DFT results

Task: estimate the MACE-MPA-0 (machine-learned potential) result for Co-site Ni (Ni_Co) in Ir7Co [Fm-3m, cubic] (1 in 4).
Answer: ΔE_sub 0.08 eV

Task: estimate the DFT (PBEsol) result for Ni substituting for Mn in Rb2MnF4 [C2/m] (1 in 4) (remark: doubtful: it relaxed to a cell whose proportions differ from the given one's by over 8%).
Answer: ΔE_sub 1.64 eV

Q: What does DFT-LDA give for C-site N (N_C) in niobium gallium carbide MAX phase (1 in 8) (remark: doubtful: it includes the strain energy of another functional's geometry)?
A: The ΔE_sub is -1.45 eV.

Task: estimate the SG4 result for Sn-site Pd (Pd_Sn) in chalcopyrite zinc tin phosphide [I-42d, tetragonal] (1 in 8) (remark: doubtful).
Answer: ΔE_sub 1.20 eV

Task: estimate the r2SCAN meta-GGA result for As substituting for Co in Co2HfSi2 [I4/mmm] (1 in 10).
Answer: ΔE_sub 3.46 eV

Q: What does DFT (PBEsol) give for Ir-site Au (Au_Ir) in Ti2IrSi2 [P4/mbm, tetragonal] (1 in 8)?
A: The ΔE_sub is 1.46 eV.

Task: estimate the DFT-LDA result for Pd-site Cd (Cd_Pd) in PtPd6Ag [Fm-3m, cubic] (1 in 24) (remark: doubtful: it includes the strain energy of another functional's geometry).
Answer: ΔE_sub -0.94 eV

Q: What does HSE06 hybrid DFT give for Se-site P (P_Se) (next to 3 Cd and 1 Hg) in Cd2Hg2SSe3 [R3m, rhombohedral] (1 in 12) (remark: doubtful: it includes the strain energy of another functional's geometry)?
A: The ΔE_sub is 2.30 eV.